Relaxed structures from a DFT study of these cases:
- a 2-atom Sn cluster on 4H-SiC(0001), with one H on each top Si atom
- a single Sn adatom on 4H-SiC(0001), with one H on each top Si atom
- a 3-atom Sn cluster on 4H-SiC(0001), with one H on each top Si atom
- a 4-atom Sn cluster on 4H-SiC(0001), with one H on each top Si atom
- a 5-atom Sn cluster on 4H-SiC(0001), with one H on each top Si atom
- a 6-atom Sn cluster on 4H-SiC(0001), with one H on each top Si atom

They can include metastable forms and reference structures, such as a clean host or a free molecule. Learned potentials proposed many of the starting structures, and made any amorphous part.

A slab (C48H24Si48Sn6, net moment 2 μB), relaxed in rev-vdW-DF2 with the first 36 atoms held:
126
Lattice="10.6518 0 0 -5.3259 9.2248 0 0 0 29.3" pbc="T T F"
H 0 0 2
H 5.326 0 2
H 2.663 1.537 2
H 7.989 1.537 2
H 0 3.075 2
H 5.326 3.075 2
H -2.663 4.612 2
H 2.663 4.612 2
H 0 6.15 2
H 5.326 6.15 2
H -2.663 7.687 2
H 2.663 7.687 2
C 0 0 3.098
C 5.326 0 3.098
C 2.663 1.537 3.098
C 7.989 1.537 3.098
C 0 3.075 3.098
C 5.326 3.075 3.098
C -2.663 4.612 3.098
C 2.663 4.612 3.098
C 0 6.15 3.098
C 5.326 6.15 3.098
C -2.663 7.687 3.098
C 2.663 7.687 3.098
Si 3.551 0 3.729
Si 8.876 0 3.729
Si 0.888 1.537 3.729
Si 6.214 1.537 3.729
Si -1.775 3.075 3.729
Si 3.551 3.075 3.729
Si 0.888 4.612 3.729
Si 6.214 4.612 3.729
Si -1.775 6.15 3.729
Si 3.551 6.15 3.729
Si -4.438 7.687 3.729
Si 0.888 7.687 3.729
C 3.551 0 5.624
C 8.877 0 5.624
C 0.888 1.537 5.624
C 6.214 1.538 5.624
C -1.775 3.075 5.624
C 3.551 3.075 5.624
C 0.888 4.612 5.624
C 6.214 4.612 5.624
C -1.775 6.15 5.624
C 3.551 6.15 5.624
C -4.438 7.687 5.624
C 0.888 7.687 5.624
Si 0 -0.001 6.259
Si 5.326 0 6.259
Si 2.663 1.537 6.259
Si 7.989 1.538 6.259
Si 0 3.075 6.259
Si 5.326 3.075 6.259
Si -2.663 4.613 6.259
Si 2.663 4.612 6.259
Si 0 6.15 6.259
Si 5.326 6.15 6.26
Si -2.663 7.687 6.259
Si 2.664 7.687 6.259
C 0.001 -0.001 8.15
C 5.326 0 8.148
C 2.663 1.538 8.15
C 7.99 1.538 8.149
C 0 3.075 8.149
C 5.326 3.075 8.149
C -2.663 4.613 8.15
C 2.663 4.612 8.15
C -2.663 7.687 8.15
C 2.664 7.687 8.149
C 0 6.149 8.15
C 5.326 6.15 8.151
Si 1.775 -0.001 8.79
Si 7.102 -0.001 8.787
Si -0.886 1.537 8.789
Si 4.439 1.538 8.788
Si 1.775 3.075 8.79
Si 7.102 3.075 8.788
Si -0.888 4.612 8.79
Si 4.438 4.613 8.791
Si -3.55 6.15 8.792
Si 1.776 6.15 8.79
Si -0.888 7.687 8.789
Si 4.439 7.687 8.791
C 7.102 -0.001 10.684
C -0.886 1.538 10.688
C 4.439 1.538 10.686
C 1.775 3.076 10.69
C 7.102 3.076 10.687
C -0.888 4.611 10.69
C 4.438 4.613 10.691
C -3.55 6.149 10.692
C 1.776 6.15 10.69
C -0.888 7.687 10.688
C 4.439 7.688 10.691
C -3.551 9.224 10.69
Si 0.001 0 11.316
Si 5.327 0 11.309
Si 2.663 1.537 11.309
Si 7.989 1.537 11.306
Si 0 3.075 11.314
Si 5.327 3.074 11.312
Si -2.663 4.611 11.316
Si 2.663 4.612 11.316
Si 0 6.15 11.31
Si 5.326 6.15 11.317
Si -2.662 7.687 11.315
Si 2.663 7.688 11.313
H -0.001 0.004 12.818
H 5.329 0.002 12.809
H 2.664 1.538 12.813
H 7.987 1.535 12.807
H 0 3.074 12.817
H 5.33 3.071 12.814
H 2.661 4.611 12.818
H 7.99 4.607 12.818
H 0 6.15 12.814
H 5.325 6.149 12.819
H -2.658 7.689 12.817
H 2.661 7.692 12.815
Sn 8.681 2.114 15.827
Sn -1.023 8.766 15.83
Sn 3.041 2.074 15.88
Sn 0.574 6.431 15.919
Sn 5.86 2.296 15.951
Sn 2.143 8.785 15.98

A slab (C48H24Si48Sn6), relaxed in PBEsol with the first 36 atoms held:
126
Lattice="10.6518 0 0 -5.3259 9.2248 0 0 0 29.3" pbc="T T F"
H 0 0 2
H 5.326 0 2
H 2.663 1.537 2
H 7.989 1.537 2
H 0 3.075 2
H 5.326 3.075 2
H -2.663 4.612 2
H 2.663 4.612 2
H 0 6.15 2
H 5.326 6.15 2
H -2.663 7.687 2
H 2.663 7.687 2
C 0 0 3.098
C 5.326 0 3.098
C 2.663 1.537 3.098
C 7.989 1.537 3.098
C 0 3.075 3.098
C 5.326 3.075 3.098
C -2.663 4.612 3.098
C 2.663 4.612 3.098
C 0 6.15 3.098
C 5.326 6.15 3.098
C -2.663 7.687 3.098
C 2.663 7.687 3.098
Si 3.551 0 3.729
Si 8.876 0 3.729
Si 0.888 1.537 3.729
Si 6.214 1.537 3.729
Si -1.775 3.075 3.729
Si 3.551 3.075 3.729
Si 0.888 4.612 3.729
Si 6.214 4.612 3.729
Si -1.775 6.15 3.729
Si 3.551 6.15 3.729
Si -4.438 7.687 3.729
Si 0.888 7.687 3.729
C 3.55 -0.001 5.617
C 8.876 0 5.617
C 0.888 1.537 5.617
C 6.213 1.537 5.617
C -1.776 3.074 5.617
C 3.55 3.075 5.617
C 0.887 4.612 5.617
C 6.213 4.612 5.617
C -1.776 6.149 5.617
C 3.55 6.15 5.617
C -4.439 7.687 5.617
C 0.887 7.687 5.617
Si 0 -0.001 6.247
Si 5.326 -0.001 6.246
Si 2.663 1.537 6.247
Si 7.989 1.537 6.247
Si 0 3.074 6.247
Si 5.326 3.074 6.246
Si -2.663 4.612 6.246
Si 2.663 4.612 6.246
Si 0 6.149 6.247
Si 5.326 6.149 6.246
Si -2.663 7.687 6.247
Si 2.663 7.687 6.247
C 10.651 -0.001 8.132
C 2.662 1.537 8.131
C 7.988 1.537 8.131
C -0.001 3.074 8.132
C 5.325 3.074 8.131
C 2.662 4.612 8.131
C 7.988 4.611 8.131
C -0.001 6.149 8.132
C 5.325 6.149 8.131
C -2.664 7.686 8.132
C 2.662 7.686 8.131
C -0.001 9.224 8.131
Si 1.775 -0.001 8.767
Si 4.438 1.536 8.767
Si 9.763 1.537 8.767
Si 1.775 3.074 8.767
Si 7.1 3.074 8.766
Si -0.889 4.611 8.766
Si 4.437 4.612 8.766
Si 1.775 6.149 8.767
Si 7.1 6.149 8.766
Si -0.888 7.687 8.767
Si 4.437 7.686 8.767
Si 1.774 9.224 8.766
C 1.774 0 10.659
C 4.437 1.536 10.659
C 9.763 1.537 10.66
C 1.774 3.075 10.66
C 7.1 3.074 10.658
C -0.89 4.612 10.659
C 4.437 4.612 10.658
C 1.775 6.149 10.66
C 7.1 6.148 10.659
C -0.889 7.687 10.66
C 4.438 7.687 10.66
C 1.774 9.223 10.659
Si 5.325 0 11.279
Si 10.651 -0.001 11.277
Si 2.662 1.538 11.277
Si 7.987 1.536 11.27
Si -0.002 3.075 11.277
Si 5.324 3.074 11.274
Si 2.663 4.611 11.279
Si 7.987 4.611 11.278
Si -0.001 6.149 11.276
Si 5.325 6.148 11.276
Si -2.664 7.687 11.275
Si 2.662 7.686 11.277
H -0.001 0.001 12.78
H 5.328 0.006 12.784
H 2.666 1.543 12.781
H 7.978 1.534 12.781
H -0.004 3.073 12.781
H 5.321 3.075 12.782
H 2.672 4.607 12.783
H 7.985 4.606 12.782
H -0.002 6.146 12.779
H 5.322 6.145 12.78
H -2.669 7.684 12.777
H 2.66 7.691 12.781
Sn 7.017 1.673 15.585
Sn 4.515 3.12 15.7
Sn 5.008 0.143 16.988
Sn 7.352 4.189 16.952
Sn 7.884 1.17 18.287
Sn 5.41 2.626 18.409

A slab (C48H24Si48Sn6), relaxed in rev-vdW-DF2 with the first 36 atoms held:
126
Lattice="10.6518 0 0 -5.3259 9.2248 0 0 0 29.3" pbc="T T F"
H 0 0 2
H 5.326 0 2
H 2.663 1.537 2
H 7.989 1.537 2
H 0 3.075 2
H 5.326 3.075 2
H -2.663 4.612 2
H 2.663 4.612 2
H 0 6.15 2
H 5.326 6.15 2
H -2.663 7.687 2
H 2.663 7.687 2
C 0 0 3.098
C 5.326 0 3.098
C 2.663 1.537 3.098
C 7.989 1.537 3.098
C 0 3.075 3.098
C 5.326 3.075 3.098
C -2.663 4.612 3.098
C 2.663 4.612 3.098
C 0 6.15 3.098
C 5.326 6.15 3.098
C -2.663 7.687 3.098
C 2.663 7.687 3.098
Si 3.551 0 3.729
Si 8.876 0 3.729
Si 0.888 1.537 3.729
Si 6.214 1.537 3.729
Si -1.775 3.075 3.729
Si 3.551 3.075 3.729
Si 0.888 4.612 3.729
Si 6.214 4.612 3.729
Si -1.775 6.15 3.729
Si 3.551 6.15 3.729
Si -4.438 7.687 3.729
Si 0.888 7.687 3.729
C 3.551 0 5.624
C 8.877 0 5.624
C 0.888 1.537 5.624
C 6.214 1.537 5.624
C -1.775 3.075 5.624
C 3.551 3.075 5.624
C 0.888 4.612 5.624
C 6.214 4.612 5.624
C 3.551 6.15 5.624
C -1.775 6.15 5.624
C -4.438 7.687 5.624
C 0.888 7.687 5.624
Si 0.001 -0.001 6.259
Si 5.326 0 6.259
Si 2.663 1.537 6.259
Si 7.989 1.537 6.259
Si 0 3.075 6.259
Si 5.326 3.075 6.259
Si -2.662 4.613 6.259
Si 2.663 4.612 6.259
Si 0 6.15 6.26
Si 5.327 6.15 6.259
Si -2.663 7.687 6.26
Si 2.664 7.687 6.259
C 0.001 -0.001 8.15
C 5.326 -0.001 8.149
C 2.663 1.537 8.15
C 7.99 1.537 8.149
C 0.001 3.075 8.15
C 5.326 3.075 8.149
C -2.662 4.613 8.149
C 2.663 4.612 8.15
C 5.327 6.15 8.15
C 2.664 7.687 8.15
C 0.001 6.15 8.15
C -2.663 7.687 8.15
Si 1.776 0 8.791
Si 7.101 -0.001 8.788
Si -0.886 1.537 8.788
Si 4.438 1.537 8.787
Si 1.776 3.075 8.79
Si 7.103 3.076 8.786
Si -0.887 4.612 8.791
Si 4.438 4.613 8.788
Si -3.55 6.15 8.791
Si 1.776 6.15 8.79
Si -0.887 7.687 8.79
Si 4.439 7.687 8.791
C 7.102 -0.001 10.687
C -0.884 1.537 10.686
C 4.438 1.537 10.686
C 1.776 3.075 10.691
C 7.104 3.076 10.684
C -0.886 4.612 10.691
C 4.438 4.614 10.686
C -3.55 6.15 10.691
C 1.775 6.15 10.69
C -0.888 7.686 10.689
C 4.439 7.687 10.691
C -3.55 9.224 10.691
Si 0.001 0 11.314
Si 5.326 0 11.311
Si 2.664 1.537 11.315
Si 7.991 1.537 11.3
Si 0.001 3.075 11.315
Si 5.326 3.076 11.302
Si -2.662 4.612 11.314
Si 2.664 4.613 11.314
Si 5.327 6.149 11.315
Si 0.001 6.15 11.316
Si -2.662 7.687 11.317
Si 2.663 7.688 11.314
H -0.002 0.004 12.816
H 5.327 0 12.811
H 2.669 1.535 12.816
H 7.997 1.537 12.804
H -0.002 3.071 12.816
H 5.328 3.08 12.802
H 2.665 4.615 12.814
H 7.987 4.607 12.816
H 5.326 6.144 12.816
H 0.001 6.152 12.817
H -2.66 7.688 12.818
H 2.661 7.691 12.816
Sn 6.874 1.682 15.476
Sn 4.32 3.155 15.673
Sn 4.785 0.158 16.819
Sn 7.177 4.246 16.809
Sn 7.8 1.115 18.168
Sn 5.33 2.591 18.375
